Compound; Symmetry; Functional; Formation energy from the elements [eV/atom]
LiInPo2; P-4m2; r2SCAN; -0.57
CuSc2TaN4; Fmm2; r2SCAN; -1.40
Th4AuAs3; Cmcm; r2SCAN+rVV10; -1.34
Co5Ni6Al; Pmmm; r2SCAN; -0.13